Computed values

## cubic Cu (Fm-3m), brittle cleavage along a (100) sheet of Ru solutes occupying Cu lattice sites, 3.92 Ru atoms/nm² (1 per 4 primitive surface cells), charge-neutral supercell, cleaved between atomic layers 1.79 Å apart
PBEsol on rescaled r2SCAN geometries results
remark: not checked against measurements; may be of another magnetic state
relaxed work of separation W_sep (both surfaces combined): 4.08 J/m^2

## SnO2 (P42/mnm), cleavage on the (101) plane, rutile-type structure, cut between atomic planes 1.03 Å apart, with O outermost on both sides
r2SCAN results
remark: not checked against measurements
relaxed work of separation W_sep in the 1×1 surface cell (both surfaces combined): 3.46 J/m^2
rigid decohesion energy (sum over both surfaces, no relaxation): 4.22 J/m^2
theoretical cohesive strength for rigid-block separation: 35.6 GPa
crack opening at the maximum of the traction–separation curve: 0.45 Å
ideal work of separation per severed bond (no relaxation): 1.80 eV

## hexagonal MoSi2 (P6222), brittle cleavage parallel to the (0001) crystallographic plane, C40-type, cleavage between two mixed Mo–Si planes spaced 2.19 Å apart
PBEsol on rescaled r2SCAN geometries results
remark: not checked against measurements; treated as a metal, though r2SCAN gives it a small gap
relaxed work of separation W_sep in the 1×1 surface cell (both surfaces combined): 4.57 J/m^2
rigid decohesion energy (sum over both surfaces, no relaxation): 4.95 J/m^2
critical stress σc for rigid cleavage, estimated at the r²SCAN peak-stress opening: 36.7 GPa

## cubic Mo (Im-3m), brittle cleavage along a (100) sheet of Ti solutes occupying Mo lattice sites, 2.52 Ti atoms/nm² (1 per 4 primitive surface cells), charge-neutral supercell, cleaved between atomic layers 1.58 Å apart
PBEsol on rescaled r2SCAN geometries results
remark: not checked against measurements; may be of another magnetic state
relaxed work of separation W_sep (both surfaces combined): 7.03 J/m^2

## cubic InAs (F-43m), brittle cleavage parallel to the (100) crystallographic plane, for a stepped cleave in a cell measuring 6.11 by 6.11 Å
r2SCAN results
remark: not checked against measurements; the clean faces are a reconstruction, which may need heat to form; may depend on the slab's thickness
relaxed work of separation W_sep for the lowest-energy structure found with r2SCAN (both surfaces combined): 1.489 J/m^2

## SiO2 (P3121), cleavage on the (11-20) plane, α-quartz structure, a corrugated cut whose sides interlock by 1.41 Å, with O outermost on both sides
HSE06 on r2SCAN geometries results
remark: not checked against measurements; may depend on the slab's thickness; the slab may have begun to change phase, so it may depend on the thickness; the clean faces are a reconstruction, which may need heat to form
relaxed work of separation W_sep in the 1×1 surface cell (both surfaces combined): 2.94 J/m^2

## cubic CaO (Fm-3m), brittle cleavage parallel to the (110) crystallographic plane, for a stepped cleave in a cell measuring 4.79 by 6.78 Å
HSE06 on r2SCAN geometries results
remark: not checked against measurements
relaxed work of separation W_sep for the lowest-energy structure found with r2SCAN (both surfaces combined): 2.32 J/m^2

## CuAl2 (I4/mcm), cleavage on the (100) plane, C16 structure, a cut that shares one atomic plane's atoms between the two sides, with Al outermost on both sides
r2SCAN results
remark: not checked against measurements
relaxed work of separation W_sep in the 1×1 surface cell (both surfaces combined): 2.92 J/m^2

## trigonal ZrS2 (P-3m1), brittle cleavage parallel to the (0001) crystallographic plane, 1T polytype, cleaved between atomic planes 2.97 Å apart, S-terminated on both sides
optB88-vdW on rescaled r2SCAN+rVV10 geometries results
remark: not checked against measurements
relaxed work of separation W_sep in the 1×1 surface cell (both surfaces combined): 0.369 J/m^2
rigid decohesion energy (sum over both surfaces, no relaxation): 0.369 J/m^2
peak traction for rigid separation, estimated at the r2SCAN+rVV10 peak opening: 1.65 GPa

## orthorhombic IrSi (Pnma), brittle cleavage parallel to the (001) crystallographic plane, structure type: MnP, cell edges: b < a < c, plane spacing at cut: 0.79 Å, termination: Si (both sides)
RPBE on rescaled r2SCAN geometries results
remark: not checked against measurements; may be of another magnetic state
relaxed work of separation W_sep in the 1×1 surface cell (both surfaces combined): 3.96 J/m^2
rigid decohesion energy (sum over both surfaces, no relaxation): 4.34 J/m^2
critical stress σc for rigid cleavage, estimated at the r²SCAN peak-stress opening: 31.8 GPa

## rhombohedral Bi (R-3m), brittle cleavage parallel to the (10-11) crystallographic plane, A7 structure, cleaved between atomic layers separated by 2.01 Å
PBEsol on rescaled r2SCAN geometries results
remark: not checked against measurements; may depend on the slab's thickness
relaxed work of separation W_sep in the 1×1 surface cell (both surfaces combined): 0.868 J/m^2

## hexagonal Ru (P63/mmc), brittle cleavage along a (0001) sheet of Y solutes occupying Ru lattice sites, 3.95 Y atoms/nm² (1 per 4 primitive surface cells), charge-neutral supercell, cleaved between atomic layers 2.13 Å apart
RPBE on rescaled r2SCAN geometries results
remark: not checked against measurements
relaxed work of separation W_sep (both surfaces combined): 3.30 J/m^2